DD-r²SCANH with spin-orbit coupling predicts that La2 O4 Si1 Te1 (Pbcm) has a calculated energy band gap of 3.59 eV.
DFT-r2SCAN gives Bi1 F1 O1 (Pbcm) a theoretical density of 9.16 g cm⁻³, a ΔE vs. competing phases of -25 meV per atom and a cohesive energy per atom of 3.95 eV atom⁻¹. Measurements on Bi1 F1 O1 (E0_1 type, P4/nmm) find a density of 9.1 g/cm³.